formula  space group  system  method  remark  result  observed
MoGaAl4  P6322  -  r²SCAN  -  density 5.00 g/cm³; cohesive energy 4.03 eV/atom; states at Fermi level 0.148 per eV per atom  -
Fe5O6  P21  gap: HSE06, wavelength: 589, thickness: 30  r2SCAN+U with independent particles and HSE06's gap  -  spread of the onset of absorption between polarisations 0.00 eV; absorption coefficient at 589 nm 18.99 per μm; limiting solar efficiency of a film 30 nm thick 12.4 %; electronic permittivity by independent particles 5.96  -
Cs₂BaGeCl₆  P2₁/c, No. 14  -  r2SCAN+rVV10  -  shear modulus 7.5 GPa; Young's modulus 20.5 GPa  -
AuBTe₂  I4̄2d, No. 122  -  HSE06+D3  without LO-TO splitting  highest zone-center phonon frequency 559 cm-1  -
Lu₂PtTe  R3̄m, No. 166  -  r²SCAN  -  theoretical band gap 0.00 eV  -
MgHg₆  R3̄, No. 148  -  r²SCAN  -  formation energy -0.04 eV/atom  -
Mg₈Ni₃Mn₂O₁₃  Cm, No. 8  -  r2SCAN+U  -  density 4.62 g/cm³; energy above competing phases 20 meV/atom  -
zinc blende GaN  F4̄3m, No. 216  temperature: 300  HSE06  -  lattice thermal conductivity along c at 300 K by the Boltzmann equation in HSE06 226.32 W/(m K); rise in the lattice thermal conductivity in HSE06 at 300 K with one isotope of each element 44.2 %  GaN (wurtzite, P63mc): thermal conductivity 225 W/(m K) (along c, low defect density, natural isotopes)